First-principles data

## antifluorite Rb2O (space group Fm-3m)
r²SCAN results
shear modulus of elasticity: 11 GPa
Young modulus: 28 GPa

## La2Rh4P3 (space group I-4m2)
r²SCAN results
average volume per atom: 17.9 Å^3/atom